Simulation summary

Compound & Space group & Case & Method & Result \\
\hline
nickel titanium oxide NiTi2O5 & Cmcm & - & r2SCAN+U & average phonon frequency of the Ni atoms 210 cm-1; average phonon frequency of the Ti atoms 313 cm-1; average phonon frequency of the O atoms 439 cm-1 \\
Al4CON2 & I-42m & - & DFT (r2SCAN) & maximum longitudinal piezoelectric stress coefficient 0.40 C m⁻²; highest longitudinal piezoelectric charge constant d 1.2 pC/N; max. piezo charge constant d (shear mode) 2.2 pC/N; absolute value of the hydrostatic piezoelectric charge coefficient 0.0 pC/N; maximum longitudinal piezoelectric voltage coefficient 14.8 mV m/N; highest thickness coupling coefficient k_t² 0.5 % \\
Hf3K2OF12 & R-3m & for T = 600 K & DFT (r2SCAN) & median mean free path (MFP) of heat-conducting phonons 7.9 nm; median group velocity of heat-carrying phonons 2.2 km/s; τ_median of heat-conducting phonons 2.5 ps \\
LaFe2SnO6 & P1 & - & r2SCAN+U & rms vibrational amplitude of lanthanum along a single axis at T = 0 K 0.036 angstrom; rms vibrational amplitude of iron along a single axis at T = 0 K 0.041 angstrom; rms vibrational amplitude of tin along a single axis at T = 0 K 0.031 angstrom; rms vibrational amplitude of oxygen along a single axis at T = 0 K 0.056 angstrom \\